First-principles data

CoBO3 (Ama2) | DFT-r2SCAN | cell volume per atom: 8.6 Å3/atom
TiAlGe (Cmmm) | DFT-r2SCAN | cell volume per atom: 15.8 Å3/atom
In3Se4 (C2/m) | optB88-vdW | cell volume per atom: 26.1 Å3/atom
Sc3P2Te (P-3m1) | r2SCAN+rVV10 | cell volume per atom: 20.6 Å3/atom